Q: What does binary-encounter-Bethe (BEB) theory on Hartree-Fock orbitals with an ωB97M-V threshold give for gaseous CF2Br2 (name: dibromodifluoromethane) (remark: not checked against measurements)?
A: The total EI cross section (12 eV) is 0.140 Å², the total EI cross section (15 eV) is 1.32 Å², the total EI cross section (20 eV) is 3.45 Å², the total EI cross section (30 eV) is 6.62 Å², the total EI cross section (50 eV) is 9.49 Å² and the total EI cross section (70 eV) is 10.2 Å².

Q: What does r²SCAN + Boltzmann transport with a constant relaxation time give for V2H (C2/m) (r2SCAN structure, axes b < a < c) (remark: this method missed its lab check on Hall coefficients for a constant mean free path; the lattice has imaginary phonons at 295 K in one or more functionals)?
A: The directional mean of the ordinary Hall coefficient for ω<sub>cτ</sub> ≪ 1 at 295 K (R<sub>H</sub> < 0 for electrons) is 1.50 ×10⁻¹⁰ m³/C.